Calculated properties

Within r2SCAN meta-GGA, ScSe2 in C2/m, no. 12 is found to have a total magnetic moment per atom of 0.00 μB/atom.
Ir2SnO7 in Immm, no. 71 was studied in r2SCAN+rVV10 (remark: the magnetic order is undecided), where its total magnetic moment per atom equals 0.20 μB/atom.
InVO4 in C2/c was studied in r2SCAN meta-GGA, where its total magnetic moment per atom equals 0.00 μB/atom.
Sr5GeAs2 in Pnma, no. 62 was studied in HSE06 hybrid DFT, where its total magnetic moment per atom equals 0.00 μB/atom.
Within r2SCAN+U+rVV10, MnFeO3H in P21/m, no. 11 is found to have a total magnetic moment per atom of 0.00 μB/atom.
Within r2SCAN meta-GGA, CaGePN3 in Cmc21, no. 36 is found to have a total magnetic moment per atom of 0.00 μB/atom.
Within r2SCAN meta-GGA, Ga5Cr3Sr in Pnma, no. 62 is found to have a total magnetic moment per atom of 0.00 μB/atom.
Bi2O3 (bismuth oxide) in P3121, no. 152 was studied in r2SCAN meta-GGA, where its total magnetic moment per atom equals 0.00 μB/atom.
Within r2SCAN meta-GGA, BeGeO3 in R-3c is found to have a total magnetic moment per atom of 0.00 μB/atom.
NaScGaZr2N5 in R3m was studied in r2SCAN meta-GGA, where its total magnetic moment per atom equals 0.00 μB/atom.
AlVO2(BO3) in Cmc21 was studied in r2SCAN+U, where its total magnetic moment per atom equals 0.00 μB/atom.
scheelite zirconium germanate was studied in HSE06 hybrid DFT, where its total magnetic moment per atom equals 0.00 μB/atom.